We ran PBE+D3(BJ) on a (111)-oriented surface of diamond-cubic Ge (H-terminated 6.6 Å slab) (remark: doubtful: it includes the strain energy of another functional's geometry) and found that its surface formation energy with respect to the bulk and H₂ molecules is 0.421 J m-2.